Computed values

| crystal | symmetry | theory | result |
|---|---|---|---|
| Mg₄La₄CdHg₃In₄ | P4̄3m, no. 215 | hybrid DFT (HSE06) | formation energy -0.48 eV per atom |
| TiPt3Se6Te2 | P3m1 | r2SCAN+D3(BJ) | calculated band gap 0.00 eV |